Calculated properties

compound  space group  system  theory  remark  surface energy [J m-2]
(100) Au$_2$PbY$_2$ surface  P4$_2$/mnm  d$_{slab}$ = 11.9 Å  DFT-PBEsol  -  1.28
Nb2W  I4/mmm  (001) surface, 14.6 Å film  DFT-r2SCAN  -  2.60
(11-20) BaCoO$_6$Os surface  P312  d$_{slab}$ = 7.6 Å  DFT-PBEsol  doubtful  0.86
(010) CaCuIrLa surface  Amm2  d$_{slab}$ = 10.1 Å  DFT-r2SCAN  -  1.18